With MS-PBEl, we obtain for B2 HfRu in Pm3̄m a density of states N(E) averaged over approximately E_F ± 0.4 eV of 0.229 states/eV per atom.
Calculations on tetragonal Mn1 Rh2 V1 in P4/mmm (2 + 2 superlattice) with GGA-PBEsol (remark: not the ground state) yield a density ρ of 10.14 g/cc, a mean nearest-neighbour distance of 2.600 Å, an a of 2.655 Å, a c of 14.48 Å, an average distance from V to its 12 nearest neighbors of 2.638 Å and an average distance from Mn to its 12 nearest neighbors of 2.609 Å.